DFT results

DFT-PBEsol predicts that Ti2Ru3In (P4/mmm) has an electron-phonon resistivity at 300 K of 13.7 micro-ohm cm.